{"formula": "CePb₂K₃Se₆", "sg": "#12", "xc": "r²SCAN+rVV10", "Drude plasma energy ħΩ_p [eV]": 1.56, "rms electron group velocity at E_F [×10⁵ m/s]": 2.14, "ρλ [×10⁻¹⁶ Ω m²]": 46.2, "ω_p,min [eV]": 0.16, "max. plasma freq. [eV]": 1.91, "product of resistivity and electron mean free path along the most favourable axis [×10⁻¹⁶ Ω m²]": 30.8}
{"formula": "Tl3MnHf2Se6", "sg": "C2/m", "xc": "r²SCAN+rVV10", "Drude plasma energy ħΩ_p [eV]": 2.21, "rms electron group velocity at E_F [×10⁵ m/s]": 4.13, "ρλ [×10⁻¹⁶ Ω m²]": 43.6, "ω_p,min [eV]": 0.94, "max. plasma freq. [eV]": 2.64, "product of resistivity and electron mean free path along the most favourable axis [×10⁻¹⁶ Ω m²]": 30.7}
{"formula": "SnAu₄Y", "sg": "#191", "xc": "r2SCAN meta-GGA", "Drude plasma energy ħΩ_p [eV]": 5.60, "rms electron group velocity at E_F [×10⁵ m/s]": 7.95, "ρλ [×10⁻¹⁶ Ω m²]": 13.5, "ω_p,min [eV]": 4.10, "max. plasma freq. [eV]": 6.22, "product of resistivity and electron mean free path along the most favourable axis [×10⁻¹⁶ Ω m²]": 11.2}
{"formula": "CaPtZn2Ge", "sg": "Imm2", "xc": "r2SCAN meta-GGA", "Drude plasma energy ħΩ_p [eV]": 5.61, "rms electron group velocity at E_F [×10⁵ m/s]": 7.17, "ρλ [×10⁻¹⁶ Ω m²]": 11.5, "ω_p,min [eV]": 5.39, "max. plasma freq. [eV]": 5.98, "product of resistivity and electron mean free path along the most favourable axis [×10⁻¹⁶ Ω m²]": 9.89}
{"formula": "AuSnTe4", "sg": "P2/m", "xc": "r²SCAN+rVV10", "Drude plasma energy ħΩ_p [eV]": 3.22, "rms electron group velocity at E_F [×10⁵ m/s]": 5.89, "ρλ [×10⁻¹⁶ Ω m²]": 29.6, "ω_p,min [eV]": 1.88, "max. plasma freq. [eV]": 3.92, "product of resistivity and electron mean free path along the most favourable axis [×10⁻¹⁶ Ω m²]": 19.9}
{"formula": "Zn₈Pt₃Sr₃", "sg": "#71", "xc": "r2SCAN meta-GGA", "Drude plasma energy ħΩ_p [eV]": 4.36, "rms electron group velocity at E_F [×10⁵ m/s]": 6.01, "ρλ [×10⁻¹⁶ Ω m²]": 17.1, "ω_p,min [eV]": 3.54, "max. plasma freq. [eV]": 5.10, "product of resistivity and electron mean free path along the most favourable axis [×10⁻¹⁶ Ω m²]": 13.6}
{"formula": "Ag₅SeO₆", "sg": "#12", "xc": "r2SCAN meta-GGA", "Drude plasma energy ħΩ_p [eV]": 1.73, "rms electron group velocity at E_F [×10⁵ m/s]": 2.42, "ρλ [×10⁻¹⁶ Ω m²]": 42.5, "ω_p,min [eV]": 0.59, "max. plasma freq. [eV]": 2.71, "product of resistivity and electron mean free path along the most favourable axis [×10⁻¹⁶ Ω m²]": 18.0}
{"formula": "CaYPdAu", "sg": "Amm2", "xc": "r2SCAN meta-GGA", "Drude plasma energy ħΩ_p [eV]": 4.29, "rms electron group velocity at E_F [×10⁵ m/s]": 5.34, "ρλ [×10⁻¹⁶ Ω m²]": 15.5, "ω_p,min [eV]": 3.55, "max. plasma freq. [eV]": 4.88, "product of resistivity and electron mean free path along the most favourable axis [×10⁻¹⁶ Ω m²]": 12.7}